Calculated properties

Pd4Ag2ZnCd (P4/mmm)
functional: PET-MAD-S 1.6 (machine-learned potential)
remark: without LO-TO splitting
ω_max(Γ): 206 cm^-1

Rb2MgCl2Br2 (I4/mmm, tetragonal)
functional: SevenNet-l3i5 (machine-learned potential)
remark: without LO-TO splitting
ω_max(Γ): 221 cm^-1

Au2AlGaSSe3 (P1, triclinic)
functional: PET-MAD-S 1.6 (machine-learned potential)
remark: without LO-TO splitting
ω_max(Γ): 393 cm^-1

Na2ScSbS4 (P2/m, monoclinic)
functional: PET-OMat-S (machine-learned potential)
remark: without LO-TO splitting
ω_max(Γ): 290 cm^-1

TaMnIr6 (P4/mmm, tetragonal)
functional: MACE-MPA-0 (machine-learned potential)
remark: without LO-TO splitting
ω_max(Γ): 206 cm^-1

beta′-AgCd
functional: r2SCAN
remark: without LO-TO splitting
ω_max(Γ): 130 cm^-1

ScBi4Se7 (P-3m1, trigonal)
functional: GFN1-xTB (tight binding)
remark: without LO-TO splitting
ω_max(Γ): 234 cm^-1

MnRu2Co (I4/mmm, tetragonal)
functional: PBEsol
remark: not the ground state; without LO-TO splitting
ω_max(Γ): 259 cm^-1

HfSnSe4 (P-3m1, trigonal), (0001) in-plane biaxial strain of +1%
functional: optB88-vdW
remark: without LO-TO splitting
ω_max(Γ): 241 cm^-1

CaPbTeO6 (P312)
functional: MACE-MPA-0 (machine-learned potential)
remark: without LO-TO splitting
ω_max(Γ): 629 cm^-1

NaAg2InCl6 (R3, rhombohedral)
functional: PBEsol
remark: without LO-TO splitting
ω_max(Γ): 266 cm^-1

Ag4Au5Zn (P2/m, monoclinic)
functional: PET-OMat-S (machine-learned potential)
remark: without LO-TO splitting
ω_max(Γ): 166 cm^-1